Within r2SCAN+rVV10, (Ba, Mo)-codoped t-ZrO2 (P42/nmc) with dopants on 3.12% and 3.12% of cation sites, respectively (no applied stress, one SQS realization with cell contents Zr30BaMoO64) (remark: this method missed its lab check) is found to have a mean static permittivity (at fixed strain) of 42.4, a lowest principal static permittivity (at fixed strain) of 20.7, a middle principal static permittivity (at fixed strain) of 49.5 and a highest principal static permittivity (at fixed strain) of 56.9. tetragonal (P42/nmc) Hf0.5Zr0.5O2 with La on 6.25% of the cation sites and W on 3.12% of the cation sites (stress-free, one quasi-random Zr15Hf14La2WO64 cell) was studied in DFT (LDA) (remark: the same calculation in r2SCAN+rVV10 missed its lab check), where its mean static permittivity (at fixed strain) equals 39.6, its lowest principal static permittivity (at fixed strain) equals 23.2, its middle principal static permittivity (at fixed strain) equals 45.4 and its highest principal static permittivity (at fixed strain) equals 50.2. Within DFT-PBEsol, m-Hf0.5Zr0.5O2 (P21/c) with 6.25% Se on the anion sublattice (no applied stress, one SQS realization with cell contents Hf16Zr16O60Se4) is found to have a mean static permittivity (at fixed strain) of 23.0, a lowest principal static permittivity (at fixed strain) of 18.5, a middle principal static permittivity (at fixed strain) of 25.0 and a highest principal static permittivity (at fixed strain) of 25.6. Within DFT-HSE06, barium and molybdenum co-doped HfO2, monoclinic P21/c polymorph, 3.12% and 3.12% of cation sites respectively (no applied stress, one SQS realization with cell contents Hf30BaMoO64) is found to have a mean static permittivity (at fixed strain) of 19.3, a lowest principal static permittivity (at fixed strain) of 15.7, a middle principal static permittivity (at fixed strain) of 19.8 and a highest principal static permittivity (at fixed strain) of 22.4. Within r2SCAN+rVV10 with PBEsol's Born charges and ε∞, a rutile cell of 16 TiO2 formula units with substitution of 1 Pb for Ti and 2 F for O (stress-free C2 phase, most stable arrangement tested, ideal rutile frame with a ≤ b, single-domain state at fixed strain and 0 K) (remark: this method missed its lab check; the rutile cell can't hold a distortion that may lower it; the cell is polar, so this may be a frozen ferroelectric's response; undoped rutile TiO2 comes out much too soft) is found to have a mean static permittivity of 174, a static permittivity along a of 138, a static permittivity along b of 138 and a static permittivity along c of 245. Na/Ta co-doped CaTiO3 perovskite (2 Na replacing Ca and 2 Ta replacing Ti per 8 f.u.) (single SQS cell clamped at its stress-free shape and volume, P1 space group, pseudocubic setting with a ≤ b ≤ c, one domain, T = 0 K) was studied in DFT (LDA) (remark: the same calculation in r2SCAN+rVV10 missed its lab check; the perovskite cell's tilts and polarity may come from its cation order; the cell is polar, so this may be a frozen ferroelectric's response; r2SCAN+rVV10 overestimates undoped CaTiO3's permittivity), where its mean static permittivity equals 111, its static permittivity along a equals 120, its static permittivity along b equals 152 and its static permittivity along c equals 60.6. perovskite CaTiO3 with 1 Ti replaced by C in a supercell of 8 formula units (zero-stress equilibrium, P1 structure, pseudocubic a ≤ b ≤ c, single domain, 0 K, fixed strain) was studied in r2SCAN+rVV10 with PBEsol's Born charges and ε∞ (remark: this method missed its lab check; the cell is polar, so this may be a frozen ferroelectric's response; r2SCAN+rVV10 overestimates undoped CaTiO3's permittivity), where its mean static permittivity equals 84.6, its static permittivity along a equals 72.8, its static permittivity along b equals 90.3 and its static permittivity along c equals 90.7. Within DFT-HSE06, Eu-doped polar orthorhombic HfO2 (Pca2₁) with Eu on 18.8% of cation sites and charge-compensating vacancies on 4.69% of O sites (no applied stress, one SQS realization with cell contents Hf26Eu6O61) (remark: the polar phase is strongly distorted; a more distorted form of the stress-free polar phase is lower) is found to have a mean static permittivity (at fixed strain) of 25.5, a static permittivity along the long axis a (at fixed strain) of 22.9, a static permittivity along b (at fixed strain) of 23.5 and a static permittivity along the polar axis c (at fixed strain) of 30.0. perovskite BaTiO3 with 4 Nd for Ba and 4 Al for Ti in 8 formula units (one quasi-random cell, stress-free, space group Cc, pseudocubic axes a ≤ b ≤ c, single domain at 0 K and fixed strain) was studied in DFT (LDA) (remark: the same calculation in r2SCAN+rVV10 missed its lab check), where its mean static permittivity equals 50.6, its static permittivity along a equals 47.5, its static permittivity along b equals 47.5 and its static permittivity along c equals 56.7. tetragonal (P42/nmc) ZrO2 with Y on 3.12% of the cation sites, Gd on 3.12% of the cation sites and compensating vacancies on 1.56% of the O sites (stress-free, one quasi-random Zr30YGdO63 cell) was studied in r2SCAN+rVV10 (remark: this method missed its lab check), where its mean static permittivity (at fixed strain) equals 41.3, its lowest principal static permittivity (at fixed strain) equals 20.9, its middle principal static permittivity (at fixed strain) equals 51.1 and its highest principal static permittivity (at fixed strain) equals 51.8. Within DFT-PBEsol, P42/nmc-phase HfO2 whose cation sites are 6.25% La and whose O sites are 1.56% vacant, the vacancies compensating the dopant (in-plane lattice fixed to the polar phase's (001) plane at 0% biaxial strain, most stable orientation of this phase, one Hf30La2O63 special quasirandom structure) (remark: the same calculation in r2SCAN+rVV10 missed its lab check; the tetragonal cell is distorted, and is tetragonal only on average) is found to have a mean static permittivity (at fixed strain) of 27.6, a static permittivity normal to the film (at fixed strain, with its fourfold axis along the film's normal) of 25.7, a lowest principal static permittivity (at fixed strain) of 24.9, a middle principal static permittivity (at fixed strain) of 25.4 and a highest principal static permittivity (at fixed strain) of 32.5. Within r2SCAN+rVV10, zinc and tungsten co-doped ZrO2, monoclinic P21/c polymorph, 6.25% and 6.25% of cation sites respectively (no applied stress, one SQS realization with cell contents Zr28Zn2W2O64) is found to have a mean static permittivity (at fixed strain) of 21.2, a lowest principal static permittivity (at fixed strain) of 17.3, a middle principal static permittivity (at fixed strain) of 22.6 and a highest principal static permittivity (at fixed strain) of 23.9. Bi-substituted CaTiO3 perovskite (2 Bi replacing Ca, 1 Ca vacancy, 8-f.u. cell) (lowest-energy configuration found, zero stress, space group Pm, pseudocubic axes a ≤ b ≤ c, single-domain response at 0 K and constant strain) was studied in DFT (LDA) (remark: the same calculation in r2SCAN+rVV10 missed its lab check; the perovskite cell's tilts and polarity may come from its cation order; the cell is polar, so this may be a frozen ferroelectric's response; r2SCAN+rVV10 overestimates undoped CaTiO3's permittivity), where its mean static permittivity equals 135, its static permittivity along a equals 140, its static permittivity along b equals 151 and its static permittivity along c equals 115. 3.12 cat.% Al + 3.12 cat.% Sc co-doped tetragonal HfO2 (P42/nmc) with compensating O vacancies on 1.56% of O sites (no applied stress, one SQS realization with cell contents Hf30AlScO63) was studied in DFT-r2SCAN (remark: the same calculation in r2SCAN+rVV10 missed its lab check; the tetragonal cell is distorted, and is tetragonal only on average), where its mean static permittivity (at fixed strain) equals 29.7, its lowest principal static permittivity (at fixed strain) equals 19.7, its middle principal static permittivity (at fixed strain) equals 30.7 and its highest principal static permittivity (at fixed strain) equals 38.6. perovskite BaZrO3 with 1 Al and 1 Nb both substituting for Zr per 8 formula units (lowest arrangement found, stress-free, space group Pm-3m, pseudocubic axes a ≤ b ≤ c, single domain at 0 K and fixed strain) was studied in DFT-PBEsol (remark: the same calculation in r2SCAN+rVV10 missed its lab check; its symmetry isn't settled), where its mean static permittivity equals 92.1, its static permittivity along a equals 92.1, its static permittivity along b equals 92.1 and its static permittivity along c equals 92.1. P42/nmc-phase Hf0.5Zr0.5O2 whose cation sites are 18.8% Tb and whose O sites are 4.69% vacant, the vacancies compensating the dopant (no applied stress, one SQS realization with cell contents Hf13Zr13Tb6O61) was studied in DFT-HSE06 (remark: the same calculation in r2SCAN+rVV10 missed its lab check; the tetragonal cell is distorted, and is tetragonal only on average; nearer to cubic than to tetragonal), where its mean static permittivity (at fixed strain) equals 29.0, its lowest principal static permittivity (at fixed strain) equals 25.9, its middle principal static permittivity (at fixed strain) equals 27.6 and its highest principal static permittivity (at fixed strain) equals 33.5. Y-doped m-HfO2 (P21/c, 12.5% cation substitution, charge-compensating vacancies at 3.12% of O sites, dopants sequentially filling neighboring cation planes normal to the polar-phase b axis) (fully relaxed Hf28Y4O62 supercell) was studied in DFT (LDA), where its mean static permittivity (at fixed strain) equals 17.2, its lowest principal static permittivity (at fixed strain) equals 14.7, its middle principal static permittivity (at fixed strain) equals 18.0 and its highest principal static permittivity (at fixed strain) equals 18.8. Lu/F co-substituted anatase TiO2 with 1 Lu on the Ti sublattice and 1 F on the O sublattice per 16 f.u. (lowest-energy ordering found, zero-stress cell, space group Pm, a and b of the ideal anatase cell chosen so that a ≤ b, single domain at 0 K under fixed strain) was studied in DFT-PBEsol (remark: the same calculation in r2SCAN+rVV10 missed its lab check; functionals disagree on whether it's polar; the cell is polar, so this may be a frozen ferroelectric's response), where its mean static permittivity equals 55.6, its static permittivity along a equals 55.2, its static permittivity along b equals 83.9 and its static permittivity along c equals 27.7. polar Pca2₁ ZrO2 with cation-site fractions of 6.25% Sc and 3.12% W (no applied stress, one SQS realization with cell contents Zr29Sc2WO64) was studied in DFT-PBEsol, where its mean static permittivity (at fixed strain) equals 27.0, its static permittivity along the long axis a (at fixed strain) equals 22.9, its static permittivity along b (at fixed strain) equals 29.6 and its static permittivity along the polar axis c (at fixed strain) equals 28.5. perovskite SrTiO3 with 6 Sr replaced by Pb in a supercell of 8 formula units (one stress-free quasi-random supercell, space group: P4mm, pseudocubic axes: a ≤ b ≤ c, single domain, temperature: 0 K, strain: fixed) was studied in DFT-PBEsol (remark: the same calculation in r2SCAN+rVV10 missed its lab check; the cell is polar, so this may be a frozen ferroelectric's response; omits the quantum motion that keeps real SrTiO3 non-polar), where its mean static permittivity equals 111, its static permittivity along a equals 152, its static permittivity along b equals 152 and its static permittivity along c equals 30.5. tetragonal (P42/nmc) HfO2 with Ga on 9.38% of the cation sites and V on 9.38% of the cation sites (stress-free, one quasi-random Hf26Ga3V3O64 cell) was studied in DFT-HSE06 (remark: the same calculation in r2SCAN+rVV10 missed its lab check; the tetragonal cell is distorted, and is tetragonal only on average), where its mean static permittivity (at fixed strain) equals 25.9, its lowest principal static permittivity (at fixed strain) equals 17.3, its middle principal static permittivity (at fixed strain) equals 26.1 and its highest principal static permittivity (at fixed strain) equals 34.3. Within DFT-HSE06, monoclinic HfO2 (P21/c) with Ca on 3.12% of its metal sites, 1.56% of its O sites vacant as charge compensation and an extra 1.56% vacant without it (no applied stress, one SQS realization with cell contents Hf31CaO62) (remark: not checked against measurements) is found to have a mean static permittivity (at fixed strain) of 16.9, a mean optical permittivity of 4.35, a lowest principal static permittivity (at fixed strain) of 14.4, a middle principal static permittivity (at fixed strain) of 17.5 and a highest principal static permittivity (at fixed strain) of 18.8. scandium and vanadium co-doped HfO2, monoclinic P21/c polymorph, 6.25% and 6.25% of cation sites respectively (no applied stress, one SQS realization with cell contents Hf28Sc2V2O64) was studied in DFT-r2SCAN, where its mean static permittivity (at fixed strain) equals 20.3, its lowest principal static permittivity (at fixed strain) equals 15.3, its middle principal static permittivity (at fixed strain) equals 22.0 and its highest principal static permittivity (at fixed strain) equals 23.5.